Simulation summary

[WC] ordered Sc₀.₅Al₀.₅N in P4/mmm, no. 123, +2% biaxial strain in the (001) plane: strain energy = 10.26 meV/atom, average of the two in-plane principal stresses (tension taken as positive) = 8.028 GPa
[PBE+D3(BJ)] ordered NaCl₀.₅Br₀.₅ in R3̄m, no. 166, +1% biaxial strain in the (10-10) plane: strain energy = 0.647 meV/atom, average of the two in-plane principal stresses (tension taken as positive) = 0.436 GPa